Computed values

RPBE on r²SCAN geometries predicts that bismuth interstitial in amorphous Zr$_{41}$Si$_{11}$N$_{48}$ (relaxed from the largest voids, mean over sites) (remark: not checked against measurements; a learned potential made the glass) has a solution energy (against bulk Bi) of 1.76 eV.
PBEsol on r²SCAN geometries predicts that bismuth interstitial in amorphous La$_{2}$O$_{3}$ (charge +5, Fermi level at mid-gap, mean over cells' lowest sites) (remark: not checked against measurements; a learned potential made the glass; the glass settled further in some cells; charge or spin leaves the guest in some cells; this method may prefer other sites) has a solution energy (against bulk Bi) of 3.38 eV and a solution energy (against a free Bi atom) of 0.48 eV.
DD-PBE0 on r²SCAN geometries predicts that rhodium interstitial in amorphous Zn$_{2}$SiO$_{4}$ (charge +1, Fermi level at mid-gap, mean over cells' lowest sites) (remark: not checked against measurements; a learned potential made the glass) has a solution energy (against a free Rh atom) of -3.41 eV.
PBEsol on rescaled r²SCAN geometries predicts that F at a vacancy trap on the W sublattice of tungsten carbide (space group P-6m2) (F next to 2 W and 6 C, including the vacancy's formation, F taken from F2 gas, removed W referred to the pure element) (remark: not checked against measurements) has a solution energy (without zero-point energy) of 5.72 eV and a solution energy (with zero-point energy from r2SCAN) of 5.77 eV.
optB86b-vdW on r²SCAN geometries gives Nb-site Au in niobium nitride (space group P-6m2) (remark: not checked against measurements) a solution energy (against bulk Au and bulk Nb) of 5.40 eV.
DFT (r2SCAN) gives Rh-site Co in rhodium aluminide (space group Pm-3m) (remark: not checked against measurements) a solution energy (against bulk Co and bulk Rh) of 1.30 eV.
DFT (r2SCAN) predicts that a S interstitial defect in tantalum nitride (space group P-62m) (most stable site, S takes a site of N and pushes that atom out, S next to 5 Ta and 6 N, host N displaced off the lattice sites, S taken from H2S with release of H2) (remark: not checked against measurements; the small cell strains the interstitial, raising its energy) has a solution energy (without zero-point energy) of 4.67 eV and a solution energy (with zero-point energy) of 4.63 eV.
RPBE on r²SCAN geometries predicts that Ti-site Cd in titanium monosilicide (space group Pnma) (remark: not checked against measurements) has a solution energy (against bulk Cd and bulk Ti) of 3.73 eV.